- SeO2 in P42/mbc: DFT (r2SCAN) formation energy from the elements -0.70 eV/atom [observed: formation enthalpy = -225.4 kJ/mol, or -0.7787 eV/atom (298 K)]
- Ca₃TeO₆ in R3, rhombohedral: DFT (PBEsol) formation energy from the elements -2.45 eV/atom